Calculated properties

N(CH3)3* + O* -> CH3N(CH2)CH3* + OH* on Mo (110); optB88-vdW//rev-vdW-DF2 (remark: the same calculation in rev-vdW-DF2 missed its lab check); E_act vs. separately adsorbed reactants 1.46 eV
CH2C(C)C(CH3)CO* + O* -> CHC(C)C(CH3)CO* + OH* on Ru (10-15); rev-vdW-DF2 (remark: this method missed its lab check; the barrier may be far too high, as the path may not begin at the reactant's lowest pose); E_act vs. separately adsorbed reactants 2.38 eV